crystal; space group; system; functional; remark; result
BaSrPd2P2; P-3m1; (11-20) surface, 4.1 Å film; r²SCAN; -; DOS near E_F (about ±0.2 eV) 0.375 states/eV per atom
Ti2Co4Al3; P-3m1; -; MVS; -; "DOS near E_F (about ±0.4 eV) 0.469 states/eV per atom; spin polarization ratio near the Fermi energy 15.02 %; maximum spin magnetic moment on a single atom 1.341 μB"
FrLiMgTe2; I-4m2, no. 119; (100) face, 11.5 Å thick; HSE; doubtful: the cells may differ in a second way, such as a distortion that only some of them made, so their differences needn't come from the stated change; calculated minimum direct band gap 2.302 eV
CaSbSn2; P4/mmm, no. 123; neutral native tin interstitial, 32-site supercell, all Δμ = 0 relative to the elemental phases; MACE-MPA-0 (machine-learned potential); -; E_f 1.6 eV